[GGA-PBE] ZnIn2 [I4/mcm], (101) surface, 6.5 Å film: E_vac − EF = 4.05 eV
[GGA-PBEsol] PdNiGe2 [Pmn21], (010) surface, 5.6 Å film: E_vac − EF = 4.56 eV
[GGA-PBEsol] orthorhombic copper germanium selenide(100) slab, film thickness 6.0 Å: E_vac − EF = 5.17 eV
[DFT-LDA] cupric oxide, (101) film, ~8 Å thick: E_vac − EF = 5.79 eV
[DFT-LDA] WC-type niobium nitride(112̄0) slab, film thickness 10.2 Å: E_vac − EF = 4.33 eV; vs measured: NbN (phase not stated): work function = 3.92 eV
[r2SCAN meta-GGA] Ge1 Ni2 Y2(100) slab [No. 71], film thickness 8.2 Å: E_vac − EF = 3.46 eV
[GGA-PBEsol] ditantalum silicide(101) slab [No. 140], film thickness 5.9 Å: E_vac − EF = 3.79 eV
[DFT-LDA] Cr1 Sb2 Ti1(101̄0) slab [No. 164], film thickness 14.0 Å: E_vac − EF = 4.92 eV